Computed values

[r²SCAN+D3(BJ)] CdZnS2 (space group Pmn21): energy of formation = -0.93 eV per atom
[HSE06 hybrid DFT] Ag6 As1 P1 S8 (space group Pm), -2.4% axial strain in the [100] direction: lattice constant a = 6.468 Å, lattice constant b = 7.876 Å, lattice constant c = 7.010 Å, density = 4.694 g/cm³, mean distance to the nearest neighbour = 2.276 Å, shortest distance from S to its first shell of neighbours = 2.046 Å
[r²SCAN+D3(BJ)] Au1 Ga1 Se2 (space group I-42m): hole mass (harmonic mean over directions) = 0.529 m_e
[DFT-LDA] Au1 Ba2 Ir1 N1 (space group P4/mmm): computed band gap = 0.00 eV
[DFT (PBEsol)] Mo1 S3 (space group Imma): energy of formation = -0.37 eV per atom [experiment: Mo1 S3 (phase not stated): formation enthalpy -61 kcal/mol (298 K)]
[r2SCAN meta-GGA] Ag1 Cu1 Se4 Si1 Zn1 (space group I-4): hole mass (harmonic mean over directions) = 0.301 m_e
[GW (G₀W₀@r²SCAN)] Cd2Pb2SeTe3 (space group R3m), on the lattice of Cd2Hg2SeTe3: computed smallest direct gap = 1.492 eV
[DFT (PBEsol)] Ag1 Cu1 Si2 Y1 (space group I-4m2): resistivity at 300 K = 10.7 μΩ cm